Computed values

- S0.76Sb0.24 glass: r2SCAN with HSE06's shift calculated Tauc bandgap E_g 2.120 eV, RI at 1550 nm 2.406
- 2H-WSe2, interstitial B, at the allowed chemical potentials that minimize its formation energy: r2SCAN+rVV10 with HSE06 band edges (remark: further charges may be stable) charge-state +2 formation energy (E_F at the VB maximum) 3.46 eV, charge-state +1 formation energy (E_F at the VB maximum) 2.58 eV, charge-state 0 formation energy (E_F at the VB maximum) 3.16 eV, charge-state -1 formation energy (E_F at the VB maximum) 3.96 eV
- BaFeIrP2 (space group I-4m2): r2SCAN with spin–orbit coupling m_L(Fe) with spins along the c direction -0.029 Bohr magnetons, m_L(Ir) with spins along the c direction 0.007 Bohr magnetons, m_orb(Fe) for M ∥ [110] 0.082 Bohr magnetons, m_orb(Ir) for M ∥ [110] 0.014 Bohr magnetons
- Pnnm FeSe2(010) on I-42d SiO2(100): r2SCAN+rVV10 interfacial work of separation 0.66 J/m², interface dipole -0.49 eV
- ScNb3Mn8 (space group Cm, No. 8): r²SCAN convex hull distance ΔE_hull 7 meV atom⁻¹
- Se0.72Ga0.28 glass: r2SCAN with HSE06's shift calculated Tauc bandgap E_g 1.653 eV
- Tl2Fe3S4 (space group Ibam): r2SCAN shifted to the HSE06 gap calculated onset energy in excess of the band gap E_g 0.03 eV, direct-transition absorption onset at α = 10 × 10⁴ cm⁻¹ 2.48 eV, direct absorption coefficient at 589 nm 8.5 per μm, maximum theoretical PV efficiency for a 0.5-micrometer-thick absorber (direct absorption only) 25.5 %
- CsTlOsCl6 (space group C2, No. 5): r2SCAN+rVV10 shifted to the HSE06 gap real part of the complex refractive index at 589 nm 1.41, direct absorption coefficient at 589 nm 6.2 per μm